Simulation summary

According to HSE06, oxygen interstitial close to the amorphous HfO2/amorphous InGa3Zn2O8 interface (interface 2, 1.0 Å into a-InGa3Zn2O8, bonds to 1 Hf + 1 In + 2 O (q = +2) and to 2 Hf + 1 In (q = -2)) (remark: one site in one model; the glass itself may hold the carrier; the defect moves or rebonds away from this site; not converged with the cell's size; this method missed its lab check) has a transition level above valence band of amorphous InGa3Zn2O8 (0/-2) of 2.16 eV, a transition level below conduction band of amorphous InGa3Zn2O8 (0/-2) of 0.70 eV, a transition level above valence band of amorphous HfO2 (0/-2) of 2.07 eV and a transition level below conduction band of amorphous HfO2 (0/-2) of 3.48 eV.